First-principles data

| Compound | Symmetry | Method | Topological band gap by HSE06 [eV] |
|---|---|---|---|
| Pt2InSe3 | P-3m1, #164 | HSE06 with spin-orbit coupling | 0.00 |